1. near-interfacial O_i defect in the SiO2-on-4H-SiC(1-100) structure, 0.1 Å past interface 2 into the amorphous SiO2, for q = +2 bound to 1 C + 2 Si, for q = -2 bound to 2 Si: DFT (r2SCAN) (remark: one site in one model; a metastable level in HSE06; its rebonding leaves an atom further out short of a bond; its depth differs with its charge; the same calculation in HSE06 missed its lab check) transition level above valence band of 4H-SiC (-1/-2) 1.68 eV
2. indium gallium oxide (amorphous, 1 In per 5 Ga), O atom (bonded to 3 Ga; 3.28 Å from the defect) at an O vacancy holding one H (charge -1; as H on metal; the missing O was bonded to 3 Ga; nearest metals Ga at 1.8 Å, Ga at 1.8 Å, Ga at 2.6 Å, Ga at 3.4 Å and Ga at 3.5 Å): DFT (r2SCAN) (remark: such values missed their lab check; a learned potential made the glass; metals trap two of the electrons, and in HSE06 such forms are almost never as stable as charge +1; includes a lasting rearrangement of the glass) quadrupole coupling C_Q of ¹⁷O 4.73 MHz, field-gradient asymmetry η 0.69
3. Cl/GaAs(110) at a coverage of 1.5 atoms/nm² on the initially bare surface, recoil ejection of GaCl from the surface, outward momentum normal to the surface imparted to the entire GaCl moiety, attached via 3 Ga–As bonds with its Ga lying 1.79 Å beneath the topmost atom, 1.35 nm² simulation cell, 0 K: DFT (r2SCAN) (remark: not checked against measurements) frozen-atom removal energy (to take neutral GaCl far away with every atom frozen) 3.57 eV
4. bilayer of GaSe-type GaInS2 (S-Ga-In-S from the bottom) on ZrS2 midway between AbC AccA and AbC BaaB stacking, sites labeled bottom to top, uppercase for anions and lowercase for cations, strained to the same lattice parameter: HSE06-D3(BJ) on r²SCAN+rVV10 geometries (remark: not checked against measurements; sensitive to the layer spacing, which this method didn't relax) energy relative to AbC AccA stacking 25.07 meV per unit cell
5. near-interfacial V_O defect with one N atom added, a-Al2O3 on a-InGa3Zn2O8, distance from interface 1 into the amorphous InGa3Zn2O8: 4.9 Å: DFT (r2SCAN) (remark: one site in one model; shallow levels aren't counted; the defect moves or rebonds away from this site; a nearby site is lower; a lower state of another sort isn't counted; includes a wider rearrangement of the stack; a more oxidized form may be more stable; its depth differs with its charge) stable charge with the Fermi level at the VBM of amorphous InGa3Zn2O8 5 e
6. clean (001) surface of anatase TiO2, etch step CH3F(g) → CH3 (on 1 O) + F (on 1 Ti), with the surface's Ti-O parted (CH3F breaking its C-F bond), simulation cell with a 1.28 nm² cross-section parallel to the surface: HSE06-D3(BJ)//r²SCAN+rVV10 (remark: not checked against measurements; a higher saddle may lie on the way; the saddle covers only a later part of the step; the surface is metastable, as it has a lower form) activation barrier (from the adsorbed state) 1.41 eV, transition-state energy (relative to the separated reactants) 0.66 eV
7. amorphous In-Ga-Zn-O (In:Ga:Zn = 10:1:1), Zn atom (neighbours O at 1.92, 2.04 and 2.07 Å; H at 1.65 Å; nearest metal Zn at 3.22 Å; 1.65 Å from the defect) at an O vacancy holding one H (charge -1; as H on metal; the missing O was bonded to 3 In and 1 Zn; nearest metals In at 2.1 Å, In at 2.1 Å, Zn at 2.2 Å, In at 2.6 Å and Zn at 3.7 Å): LAK on r²SCAN geometries (remark: such values missed their lab check; a learned potential made the glass; it may ionize in a larger cell; metals trap two of the electrons, and in HSE06 such forms are almost never as stable as charge +1) quadrupole coupling C_Q of ⁶⁷Zn 29.1 MHz, field-gradient asymmetry η 0.63
8. V_O–2H complex near the interface of a-HfO2 on a-SiO2, distance from interface 1 into the amorphous HfO2: 5.5 Å: HISS (remark: one site in one model; a lower structure may be missing; the passivant doesn't stay bonded at the defect; not checked against measurements) passivation reaction energy (negative if exothermic) exchanging atoms with H2 molecules (Fermi level at mid-gap of amorphous HfO2) -1.80 eV
9. otherwise clean Si(001)-2×1, reaction F* + H* → HF(g) (recombinative desorption) at facing atoms of two dimer rows (Si-F and Ge-H), 2.36 nm² cell: transition-state theory on RPBE//r²SCAN+rVV10 (remark: r2SCAN+rVV10 missed its lab check on barriers; a bare dimer is flat rather than buckled in some state; a spin crossing wasn't calculated; a state with two lone dangling bonds may have a lower, spin-polarized form) log10 of the rate constant of crossing the barrier in s⁻¹ (400 °C) -6.4, log10 of the rate constant of crossing the barrier in s⁻¹ (600 °C) -1.8, log10 of the rate constant of crossing the barrier in s⁻¹ (800 °C) 1.0, log10 of the rate constant of crossing the barrier in s⁻¹ (1000 °C) 3.0
10. short-circuited Pt(111)/Hf0.5Zr0.5O2(111)/Pt(111) capacitor with the film in the ferroelectric Pca2_1 phase, 6 cation planes thick, ordered alloy, fcc Pt strained to fit the film, abrupt single-domain model, polarization counted from cubic fluorite, with W in place of all the outermost cations and 1 O added for each outermost cation at its top interface, at the top electrode: r²SCAN+rVV10 (remark: this method missed its lab check; an electrode reconstructed; sensitive to spin; includes any change in the interface's bonding) change in the electron barrier on polarization switching (pointing away from the electrode minus toward it) 0.40 eV, effective screening length 0.064 Å
11. ruthenium on Al sites in the NiAl(110) / Si-terminated 3C-SiC(111) coincidence interface, 1 solute per 1.16 nm², 10:14 surface unit cell match, twist angle 10.9°, SiC strain 1.4% and -0.6%: DFT (r2SCAN) (remark: not checked against measurements; an idealized interface, with no sites tried inside the SiC) free-surface segregation energy from a substitutional site in bulk NiAl (negative if bound) (solute on the NiAl fracture surface) -0.18 eV
12. reconstructed amorphous Si3N4 containing F and NH, after uptake of 3.4 HF per nm², simulation cell with a 1.16 nm² cross-section parallel to the surface: r²SCAN+rVV10 (remark: a rebuilt layer, which a real surface needn't reach; one patch of a glass that a learned potential made) mean Bader charge before the modification (lifted surface Si bonded to 1 F of the added atoms) 3.24 e, mean Bader charge after the modification (lifted surface Si bonded to 1 F of the added atoms) 3.31 e, mean length of the intact back bonds to N before the modification (lifted surface Si bonded to 1 F of the added atoms) 1.744 Å, mean length of the intact back bonds to N after the modification (lifted surface Si bonded to 1 F of the added atoms) 1.706 Å
13. gallium zinc oxide (amorphous, 5 Ga per 1 Zn), Ga atom (with a share of the trapped electrons; neighbours O at 1.88, 1.95 and 1.97 Å; nearest metal Ga at 2.41 Å; 2.88 Å from the defect) at interstitial H (charge -1; as a hydroxyl; nearest metals Ga at 2.5 Å, Zn at 2.5 Å, Ga at 2.6 Å, Ga at 2.7 Å and Ga at 2.9 Å): HSE06 on r²SCAN geometries (remark: such values missed their lab check; a learned potential made the glass; metals trap two of the electrons) quadrupole coupling C_Q of ⁷¹Ga -27.2 MHz, field-gradient asymmetry η 0.51
14. dissociation step *CH2C(CH)CH → *CH2CCH + *CH on the (110) facet of RuAl terminated by both Al and Ru: harmonic transition-state theory on optB88-vdW//rev-vdW-DF2 (remark: the same calculation in rev-vdW-DF2 missed its lab check on barriers) log10 of the forward rate constant in s⁻¹ (200 °C) 10.8, log10 of the forward rate constant in s⁻¹ (300 °C) 11.2, log10 of the forward rate constant in s⁻¹ (400 °C) 11.5, log10 of the backward rate constant in s⁻¹ (300 °C, per site at unit coverages) 3.8
15. clean Si(111)-(2×2) adatom–rest-atom surface, surface Si atom (bonded to 3 Si, and to C of the adsorbate; 1.0 Å below the adsorbate-free surface's top heavy atom) beside intact adsorbed aniline, areal coverage of 0.65 per square nanometer: PBEsol ΔSCF on r²SCAN+rVV10 geometries (remark: the real surface's full reconstruction is left out) core-level Si 2p3/2 binding energy (from the vacuum level of the adsorbate-free surface, calibrated to one measured line) 104.37 eV, core-level Si 2p3/2 binding-energy shift (relative to the substrate's own line) 0.15 eV
16. diffusion of the pair of substitutional S and a vacancy on Si sites along the coincidence interface of tetragonal WSi2(110) with N-terminated TiN(111), 4:9 surface unit cells, twist angle 0.2°, in-plane strain in TiN of 1.2% and 0.4%: DFT (r2SCAN) (remark: this method missed its lab check; an idealized interface) segregation energy from the same defect in bulk WSi2 (negative if bound) -1.72 eV